First-principles data

Task: estimate the DFT-PBEsol result for O3Y2 (P-421c).
Answer: density 4.275 g/cm3, average distance from each atom to its closest neighbor 2.154 Å, lattice parameter a 7.730 Å, lattice parameter c 5.872 Å and mean Y-site bond distance (CN = 5) 2.214 Å
In experiments on O3Y2 (bcc, Ia-3), the density is 5.03 g/cm³.

Task: estimate the Tersoff (force field) result for GeSi (Cm) (+1.6% biaxial strain in the (010) plane).
Answer: energy difference ΔE with respect to the unstrained lattice 6.215 meV atom⁻¹ and mean in-plane stress (negative in compression) 2.842 GPa

Q: What does DFT-PBE give for C2NbTa (R-3m) (-1.5% biaxial strain in the (0001) plane)?
A: The perpendicular strain ε⊥ along the (0001) normal is 1.061 %.

Task: estimate the DFT-PBE result for NaAsSTe (Pmm2).
Answer: heat of formation -0.28 eV/atom

Q: What does PET-OMAD-S (machine-learned potential) give for Al4NP3 (P-43m)?
A: The G_Hill is 51.97 GPa, the isotropic Young's modulus in the Voigt–Reuss–Hill (VRH) scheme is 133.2 GPa, the C11 is 149.0 GPa, the C12 is 77.70 GPa and the C44 is 66.91 GPa.

Task: estimate the DFT (LDA) result for tetragonal MoO2 (remark: doubtful: it includes the strain energy of another functional's geometry).
Answer: heat of formation -2.13 eV/atom
In the lab, MoO2 (P42/mnm) shows a formation enthalpy of -130 kcal/mol (tetragonal, TiO2 type, 298 K).

Task: estimate the DFT-r2SCAN result for a two-dimensional (2D) nanosheet of Ge2SSe.
Answer: CBM depth below vacuum 3.20 eV

Task: estimate the PET-MAD-S 1.6 (machine-learned potential) result for orthorhombic GeN2Zn (Pna21) (-0.5% biaxial strain in the (001) plane).
Answer: energy difference ΔE with respect to the unstrained lattice 0.726 meV atom⁻¹ and mean in-plane stress (negative in compression) -2.070 GPa

Task: estimate the DFT-PBE result for O5Sr2Te (C2/c).
Answer: calculated band-gap energy 2.48 eV

Q: What does DFT-r2SCAN give for AsLuO6Pb2 (P4/mmm) (at 10 GPa)?
A: The V/N is 12.7 Å3/atom.

Task: estimate the SevenNet-l3i5 (machine-learned potential) result for VMoC (P3m1).
Answer: V/N 11.9 Å3/atom

Q: What does WC give for a two-dimensional (2D) nanosheet of S8SnZr3 (remark: doubtful: it includes the strain energy of another functional's geometry)?
A: The heat of formation is -1.24 eV/atom.